DFT results

formula  case  functional  remark  activation energy from the adsorbed state [eV]  ETS − E(separated reactants) [eV]
clean TiN(100) surface  reaction CoCp2 → C10H9Co* + H* (by C-H scission, with the H going to the surface's N; CoCp2 = bis(cyclopentadienyl)cobalt), in-plane cell area 1.16 nm²  r2SCAN+rVV10  this method missed its lab check on barriers  1.21  0.23
amorphous HfO2 with 6.7 OH per nm²  reaction C5H7O2* + H2O → Hacac + OH* at a full inhibitor layer of acetylacetone (enol) (bound by Hacac + OH* → C5H7O2* + H2O; 3.3 per nm²), 1.19 nm² cell  ωB97M-V//r2SCAN+rVV10  r2SCAN+rVV10 missed its lab check on layers' densities and losses; a lower path may exist; one patch of a glass that a learned potential made; the saddle may be that of another motion  1.99  1.08